Computed values

With GGA-PBE, we obtain for Na6CSe (space group P-6m2, no. 187) a mean atomic volume of 23.4 Å³/atom.